DFT results

compound; space group; system; method; remark; conduction-band effective mass [m_e]
cubic Cs2NaFeF6; Fm-3m; -; AM05; doubtful; 8.64
orthorhombic NaO; Immm; biaxially strained by -1.2% in the (010) plane; r²SCAN+D3(BJ); -; 0.74
monoclinic Sn2GeSiO8; P2/m; biaxially strained by +3% in the (001) plane; GGA-PBEsol; -; 0.21
monoclinic ordered Ge0.5Si0.5O2; C2; -; LDA; -; 0.55